Calculated properties

cubic YOF in F-43m by SevenNet-l3i5 (machine-learned potential) → energy relative to the P4/nmm structure 64.58 meV/atom
LaTe$_{2}$ in Pa-3 by SevenNet-0 (machine-learned potential) (remark: doubtful: it includes the strain energy of another functional's geometry) → energy relative to the P4/nmm structure 198.3 meV/atom
WS$_{3}$ in P4/ncc by PBE+D3(BJ) → energy relative to the P4/nmm structure -285.9 meV/atom
SnO in P6$_{3}$mc by r2SCAN+rVV10 → energy relative to the P4/nmm structure 571.1 meV/atom
FeSe in Fm-3m by PET-OMat-S (machine-learned potential) (remark: not the ground state; doubtful: it includes the strain energy of another functional's geometry) → energy relative to the P4/nmm structure 356.7 meV/atom
tetragonal WO3 in P4/ncc by PBE → energy relative to the P4/nmm structure -0.050 meV/atom
GaSb in Pa-3 by MACE-MPA-0 (machine-learned potential) (remark: doubtful: it includes the strain energy of another functional's geometry) → energy relative to the P4/nmm structure -185.3 meV/atom
CuO in Cmce by LDA+U (remark: doubtful: it includes the strain energy of another functional's geometry) → energy relative to the P4/nmm structure -67.95 meV/atom
BiOF in R-3m by SevenNet-l3i5+D3(BJ) (machine-learned potential) → energy relative to the P4/nmm structure 13.13 meV/atom
NiCu in Pm-3m by PBE (remark: doubtful: it includes the strain energy of another functional's geometry) → energy relative to the P4/nmm structure 72.76 meV/atom
hexagonal NiSe in P63/mmc by LDA (remark: doubtful: it includes the strain energy of another functional's geometry) → energy relative to the P4/nmm structure -44.52 meV/atom
zinc-blende BiIn by PBE (remark: doubtful: it includes the strain energy of another functional's geometry) → energy relative to the P4/nmm structure 5.63 meV/atom